First-principles data

## Sb5Ga3As8 (space group Pmm2)
PBEsol results
density of electronic states g(E) within roughly 0.4 eV on either side of the Fermi level: 0.397 states/eV per atom

## HfZrTi2Mn2Ru2 (space group P-4m2, No. 115)
PBEsol results
density of electronic states g(E) within roughly 0.2 eV on either side of the Fermi level: 0.795 states/eV per atom
Voigt–Reuss–Hill shear modulus: 81.42 GPa
Young's modulus E in the Hill approximation: 214.4 GPa
C11: 296.8 GPa
C12: 174.0 GPa
C13: 113.1 GPa

## Mg5Ag6Pb (space group Immm, No. 71)
HISS results
density of electronic states g(E) within roughly 0.4 eV on either side of the Fermi level: 0.220 states/eV per atom

## Ba4Zr3O10 (space group I4/mmm, No. 139)
rigid-ion Morse (force field) results
C44: 45.70 GPa
Poisson's ratio (Voigt–Reuss–Hill average): 0.278
longitudinal sound velocity v_l (polycrystalline): 6.274 km s⁻¹
polycrystalline transverse sound velocity: 3.477 km s⁻¹
Debye temperature derived from elastic moduli: 460.4 K